First-principles data

[PBEsol] ordered GeS0.5Se1.5, free-standing 2D crystal: density of states within about 0.4 eV of the Fermi level = 0.249 states/eV per atom